First-principles data

Zr₄InSiC₂ [P6̄m2]
functional: r2SCAN meta-GGA
real part of the dielectric constant at a wavelength of 633 nm: 0.56
imaginary permittivity ε″ at 633 nm: 18

ScRu₂Ga₂ [P4/mbm]
functional: r2SCAN meta-GGA
real part of the dielectric constant at a wavelength of 633 nm: -1.3
imaginary permittivity ε″ at 633 nm: 25